Simulation summary

compound & system & functional & remark & result \\
\hline
isolated slab with 8 metal-atom layers built from bulk P21/c ZrO$_{2}$ in the (011) orientation & 3 substitutional (NH)_O per 38 Å² of each surface & r2SCAN+rVV10 & not checked against measurements & mean bond length of N bound to 4 cations (inside the film) 2.13 Å; mean Bader charge of N bound to 4 cations (inside the film) -1.64 e \\
a free-standing (001) film of 6 cation layers cut from monoclinic (P21/c) Hf0.5Zr0.5O2 & Hf and Zr in alternate planes, with 1 × (3 O replaced by 2 N) on each face per 27 Å² cell & r2SCAN+rVV10 & not checked against measurements & mean bond length of N bound to 4 cations (inside the film) 2.11 Å; mean Bader charge of N bound to 4 cations (inside the film) -1.64 e \\
(0001) slab in vacuum with 2 cation layers cleaved from bulk wurtzite AlN (space group P6_3mc) & bare, faces named by its polarization as cut & r2SCAN+rVV10 & not checked against measurements; the film left that phase as it relaxed, and what it became depends on the search & average M–N_4c bond length on the positive polar face 1.88 Å; mean net Bader charge of N coordinated to 4 metal atoms at the positive polar face -2.41 e \\
isolated HfO$_{2}$(110) slab of 5 cation layers cleaved from the bulk polar orthorhombic Pmn21 phase & top and bottom surfaces each with 2 O swapped for as many NH per 47 Å², Miller indices of the 3.4 × 5.1 × 3.8 Å cell & r2SCAN+rVV10 & not checked against measurements & mean surface M–(μ_4-N) bond distance 2.10 Å; Bader partial charge averaged over surface nitrogen atoms bridging 4 cations -1.67 e; average M–NH$_{2}$ bond length for surface NH$_{2}$ coordinated to 2 cations 2.37 Å; ⟨q$_{Bader}$⟩ of μ_2-NH$_{2}$ at the surface -0.67 e; mean surface M–(μ_2-O) bond distance 2.04 Å; Bader partial charge averaged over surface oxygen atoms bridging 2 cations -1.31 e \\